Calculated properties

| Formula | Symmetry | System | Functional | Remark | Surface energy [J/m^2] |
|---|---|---|---|---|---|
| Pt3Ga2As(0 2 1) surface | Pnma | - | r²SCAN | - | 1.1 |
| NO2 | Pnma | (001) surface | r2SCAN+rVV10 | - | 0.1 |
| Fr3ScF6(3 3 1) surface | Fm-3m | - | r²SCAN | - | 0.3 |
| Co3NiAlSi3(0 0 1) surface | P1 | spin-paired calculation | r²SCAN | - | 2.1 |
| Sc2Be2C2S | P63/mmc | (10-11) surface | r²SCAN | may be polar | 1.5 |
| CuScSiS4 | I-4 | (100) surface | r²SCAN | - | 0.4 |
| NiHf2Te2(0001) surface | P-3m1 | spin-paired calculation | r2SCAN+rVV10 | - | 0.2 |
| Ba8Mn8O21(1 0 0) surface | C2 | - | r²SCAN | may be polar | 1.0 |